BEEF-vdW (VASP) gives O2 on 1/4 ML O/Be(0001) an E_act (O2 diss.) of 0.00 eV, a dissociative adsorption energy of O2 of -8.68 eV and a surface work function φ prior to O2 adsorption of 5.78 eV.
PET-MAD (a learned potential) gives the C atom moving along O-Si⁴⁺-O around site no. 30 (Si-O-Si bridges of 161° and 154°) at the interface between Si(001) and SiO2 in structural model A under a strain of +4.5% a reaction energy of the hop of -0.475 eV and a migration energy of 1.27 eV.
HSE06 + spin-orbit coupling predicts that sample 3 of the contact of amorphous Ni0.50Si0.50 on silicon with Si replaced by Sb at plane 1, site 1 (4 Si neighbours) has an E_seg relative to the bulk of -1.19 eV and a ΔΦ_Bn of -0.403 eV.
r2SCAN (VASP, relaxed) gives Ga_Ge on the film side of the a-Ti0.50(Si,Ge)0.50/Si0.5Ge0.5 contact (sample 11, site 11, neighbors: 5 Ti + 2 Ge + 1 Si) an E_seg relative to the bulk of -0.51 eV, a ΔΦ_Bn of -0.00594 eV and a dopant-induced volume change of -2.70 Å3.
r2SCAN (VASP, relaxed) predicts that the S-doped a-Ti0.33(Si,Ge)0.67/Si0.5Ge0.5 contact (sample 1, dopant on Ge site 3 in plane 2, with 1 Ge and 3 Si neighbors) has an E_seg relative to the bulk of -0.811 eV, a ΔΦ_Bn of -0.716 eV and a dopant-induced volume change of -3.83 Å3.
HSE06 hybrid DFT gives Ga hopping along Si⁰-Si³⁺-O at a rough Si(001)/SiO2 interface (entry 1: Si-Si 2.35 Å, Si-O-Si 115°) at +0.4% strain an E_f (relative to the atom in c-Si) of 2.08 eV, a reaction energy of the hop of 0.447 eV and a migration energy of 0.515 eV.
PET-MAD (a learned potential, unrelaxed) predicts that B for Si in the film (site 13, with 5 Ti and 4 Si as neighbours) at a contact of amorphous Ti0.33Si0.67 on Si, sample 4 has an E_seg relative to the bulk of -0.994 eV.
r2SCAN meta-GGA gives a Ru (31-40) grain boundary with C at interstitial site 1 and O at interstitial site 2 a mean segregation energy ΔE_seg per point defect of -1.43 eV, a γ_GB of 0.844 J/m², a GB expansion e_GB of 0.577 Å and a RA of 1.091 fΩ m².
OrbMol (a learned potential, on PBE0 structures) predicts that the reaction between HF and the H2Si group in an H-passivated Si4O4 ring cluster has an E_act of 0.703 eV and an E(products) − E(reactants) of -0.405 eV.
r2SCAN (our DFT code, on a learned potential's structure, mesh ang: 32) predicts that a (10-13) grain boundary in Ru, second form, with its roomy atom taken out and its tight atom taken out has a mean segregation energy ΔE_seg per point defect of -0.899 eV and a γ_GB of 3.95 J/m².
HSE06 hybrid DFT predicts that the phosphorus jump along the O–Ge–O linkage, where germanium replaces Si⁴⁺, around site 28 in model A of the Si(001)–SiO2 interface (Si–O–Si bond angles 148° and 148°) has a reaction energy of the hop of 0.03 eV and a migration energy of 1.62 eV.
PET-MAD (a learned potential) predicts that a (20-23) grain boundary in Ru with C in hole 3 has a mean segregation energy ΔE_seg per point defect of -0.362 eV, a γ_GB of 1.34 J/m² and a GB expansion e_GB of 0.437 Å.
the mean of r2SCAN and BEEF-vdW predicts that O2 on Re(0001) at -4.8% strain, with oxygen at 3/4 ML has an E_act (O2 diss.) of 0.54 eV, a dissociative adsorption energy of O2 of -5.30 eV and a surface work function φ prior to O2 adsorption of 6.64 eV.
PET-MAD (a learned potential) predicts that arsenic diffusing via Si⁰–Si³⁺–O at the SiO2/Si(001) interface strained by -1.2% (model A, entry 2: d(Si–Si) = 2.33 Å, ∠Si–O–Si = 124°) has an E_f (relative to the atom in c-Si) of 2.26 eV and a reaction energy of the hop of 2.21 eV.
OrbMol (a learned potential, on PBE0 structures) gives the decomposition of H2(H3SiO)Si–OCF3 by loss of COF2 an E_act of 1.402 eV and an E(products) − E(reactants) of -0.031 eV.
HSE06 (our DFT code) predicts that oxygen on a monolayer of Al on Mo(110) at -2.5% strain has a ΔE_ads(O, θ = 1/4 ML) of -4.54 eV, an energy of adsorption of additional oxygen from 1/4 up to 1/2 monolayer coverage of -4.02 eV, an incremental adsorption energy of O from 1/2 to 1 ML coverage of -4.96 eV and a change in surface work function upon adsorption of 1/4 ML of 0.17 eV.